Simulation summary

* tetragonal K2MgSiS4 [No. 121]: r²SCAN+D3(BJ)-ATM (remark: without LO-TO splitting) highest zone-center phonon frequency 516 cm-1
* cubic MnRh2Ga intermetallic [No. 225], +0.75% uniaxial strain along [001]: LDA+SOC net magnetic moment 1.0 μB/atom
* rhombohedral thallium arsenic selenide [No. 160], at 0.5 GPa: hybrid DFT (HSE06) lattice constant a 10.05 Å, lattice constant c 7.177 Å, density 7.345 g/cm³, mean distance to the nearest neighbour 2.721 Å, shortest distance from Tl to its first shell of neighbours 3.162 Å, longest distance from Tl to its first shell of neighbours 4.012 Å; vs measured: Tl3AsSe3 (R3m) at ambient pressure: a = 9.8, c = 7.08 Å, density 7.83 g/cm³
* cubic LiZrPdGa intermetallic [No. 216]: SOGGA formation energy -0.7 eV/atom
* tetragonal RuCo8 intermetallic [No. 139]: DFT (PBEsol) bulk modulus 220 GPa
* SnTeSe [Pmn21]: DFT (LDA) volume 29 Å³/atom
* Rb4HgP2 [R-3m]: GAM bulk modulus 14 GPa
* cubic TiMnCoSn intermetallic [No. 216]: r²SCAN+rVV10 volume 14 Å³/atom